formula & symmetry & theory & result \\
\hline
CuP$_3$Si$_2$ & Imm2 & DFT-HSE06 & calculated smallest direct gap 0.29 eV; ρ 3.28 g/cm3 \\
BrCGd$_2$ & R-3m & r2SCAN+rVV10 & atomic volume 21.3 A^3/atom \\
AgBiCd$_2$Se$_4$ & P3m1 & DFT-HSE06 & calculated smallest direct gap 1.38 eV \\
Ba2P7I & P21/m & DFT-r2SCAN & ρ 3.76 g/cm3; energy above the lowest-energy combination of other phases -27 meV per atom; energy of cohesion 3.78 eV per atom \\